{"compound": "bcc W Σ5 (310)[001] symmetrical tilt grain boundary containing N", "system": "interstitial solute, areal density 3.15 nm⁻²", "method": "PBEsol+SOC + Landauer transport", "remark": "the same calculation in r2SCAN missed its lab check on pure metals' clean boundaries; the solute changed the boundary's structure; may not be converged", "solute-induced increase in specific grain boundary resistance [fΩ m²]": 0.14, "resistance-area product [fΩ m²]": 1.38, "mean reflection coefficient for electrons [%]": 52.7, "Landauer G/A [×10¹⁵ S/m²]": 0.3815}
{"compound": "symmetric Σ5 [001] tilt grain boundary on the (210) plane of CsCl-type NiAl containing Ti in place of Ni", "system": "with 2.73 solute atoms per square nanometre", "method": "PBEsol + Landauer transport", "remark": "the same calculation in r2SCAN missed its lab check on pure metals' clean boundaries; may not be converged", "solute-induced increase in specific grain boundary resistance [fΩ m²]": 0.587, "resistance-area product [fΩ m²]": 1.37, "mean reflection coefficient for electrons [%]": 58.3, "Landauer G/A [×10¹⁵ S/m²]": 0.4259}
{"compound": "Ti at the Σ9 (114)[1-10] symmetric tilt boundary in face-centred cubic Rh", "system": "dopant on Rh site, 3.26 dopant atoms/nm²", "method": "PBEsol + Landauer transport", "remark": "the same calculation in r2SCAN missed its lab check on pure metals' clean boundaries; may not be converged", "solute-induced increase in specific grain boundary resistance [fΩ m²]": 0.143, "resistance-area product [fΩ m²]": 0.562, "mean reflection coefficient for electrons [%]": 57.0, "Landauer G/A [×10¹⁵ S/m²]": 1.014}
{"compound": "Ru-for-Si substitution at the (101) twin boundary of C54-TiSi2", "system": "coverage of 2.49 solute atoms per nm², with c the longest axis and a the shortest", "method": "PBEsol + Landauer transport", "remark": "the same calculation in r2SCAN missed its lab check on pure metals' clean boundaries; may not be converged", "solute-induced increase in specific grain boundary resistance [fΩ m²]": 0.73, "resistance-area product [fΩ m²]": 1.70, "mean reflection coefficient for electrons [%]": 52.2, "Landauer G/A [×10¹⁵ S/m²]": 0.3072}
{"compound": "interstitial H at a high-Σ asymmetric grain boundary in bcc Mo (Σ75, (3 -4 0)/(2 -11 10), 52.2°)", "system": "number 148 of 210 candidate sites, most stable first, ranked by a machine-learned force field, solute areal density 0.67 nm⁻²", "method": "LAK + Landauer transport", "remark": "the same calculation in r2SCAN missed its lab check on pure metals' clean boundaries", "solute-induced increase in specific grain boundary resistance [fΩ m²]": 0, "resistance-area product [fΩ m²]": 0.999, "mean electron reflection probability for incidence from the (3 -4 0) grain [%]": 53.5, "mean electron reflection probability for incidence from the (2 -11 10) grain [%]": 52.8, "Landauer G/A [×10¹⁵ S/m²]": 0.5322}
{"compound": "Mn at the Σ9 (114)[1-10] symmetric tilt boundary in face-centred cubic Ir", "system": "dopant on Ir site, 3.19 dopant atoms/nm²", "method": "PBEsol + Landauer transport", "remark": "the same calculation in r2SCAN missed its lab check on pure metals' clean boundaries; a lower structure may exist; what a magnetic solute adds depends strongly on the functional; may not be converged", "solute-induced increase in specific grain boundary resistance [fΩ m²]": 0.082, "resistance-area product [fΩ m²]": 0.625, "mean reflection coefficient for electrons [%]": 56.3, "Landauer G/A [×10¹⁵ S/m²]": 0.9013}
{"compound": "magnesium on the Ru sublattice at the Σ3 (111)[1-10] symmetric tilt grain boundary in RuAl with the CsCl structure", "system": "with 6.49 solute atoms per square nanometre", "method": "PBEsol + Landauer transport", "remark": "the same calculation in r2SCAN missed its lab check on pure metals' clean boundaries; the solute changed the boundary's structure; may not be converged", "solute-induced increase in specific grain boundary resistance [fΩ m²]": 1.9, "resistance-area product [fΩ m²]": 3.40, "mean reflection coefficient for electrons [%]": 82.5, "Landauer G/A [×10¹⁵ S/m²]": 0.2426}
{"compound": "Cl substituting for Cu at the Σ5 (310)[001] symmetric tilt grain boundary in θ-CuAl2", "system": "with 1.1 solute atoms per square nanometre", "method": "PBEsol + Landauer transport", "remark": "the same calculation in r2SCAN missed its lab check on pure metals' clean boundaries; may include another fault beside the boundary; may not be converged", "solute-induced increase in specific grain boundary resistance [fΩ m²]": 0.25, "resistance-area product [fΩ m²]": 0.697, "mean reflection coefficient for electrons [%]": 40.0, "Landauer G/A [×10¹⁵ S/m²]": 0.5738}
{"compound": "Si at the Σ5(001) twist GB in fcc Cu", "system": "dopant on Cu site, 3.13 dopant atoms/nm²", "method": "PBEsol + Landauer transport", "remark": "the same calculation in r2SCAN missed its lab check on pure metals' clean boundaries; the solute changed the boundary's structure; may not be converged", "solute-induced increase in specific grain boundary resistance [fΩ m²]": 0.13, "resistance-area product [fΩ m²]": 0.290, "mean reflection coefficient for electrons [%]": 24.4, "Landauer G/A [×10¹⁵ S/m²]": 0.8395}